First-principles data

With r²SCAN on HSE06 geometries, we obtain for a Co_Ga center in wurtzite GaN (space group P6₃mc, No. 186) (charge -1, spin 3/2, about C3v symmetry, nucleus: Ga with 4 N at 1.92 to 1.96 Å, 3.16 Å from the atom with the most spin, mean of 3 alike) (remark: the isotropic part lacks core polarization; in a test radical the isotropic part was over 25% off the all-electron value) an isotropic hf interaction constant a of ⁶⁹Ga of 1.29 MHz and a dipolar hyperfine coupling T(⁶⁹Ga) (A∥ = A_iso + 2T) of 0.44 MHz.